First-principles data

| crystal | space group | system | functional | remark | electron work function [eV] |
|---|---|---|---|---|---|
| CoSn4 | P4/nbm | (100) surface, 6.2 Å film | PBEsol | - | 4.37 |
| SrMnPdAs2 (100) | I-4m2, #119 | 8.3 Å thick film | HSE06 | doubtful | 4.03 |